Q: What does DFT (r2SCAN) give for the (1 1 1) surface plane of Rb<sub>2</sub>ReCl<sub>6</sub> (Fm-3m, cubic) (5.7 Å thick) (remark: not the ground state)?
A: The total magnetic moment per atom is 0.3 μB per atom.